Calculated properties

r²SCAN predicts that wollastonite (CaSiO3) in P-1 (at 600 K) has a lattice thermal conductivity of 2.7 W/(m K), a k_L (no isotope scattering) of 2.7 W/(m K), a κ_lat (grain size 100 nm) of 2.3 W/(m K), a thermal diffusivity α (lattice only) of 0.98 mm²/s, a volumetric heat capacity at constant volume of 2.75 MJ/(m³ K) and a specific-heat-weighted anharmonic phonon linewidth in percent of frequency of 4.4.